Simulation summary

Within r2SCAN, Cs2BaZn2S4 (C2/m) is found to have a V/N of 30.1 Å³ per atom.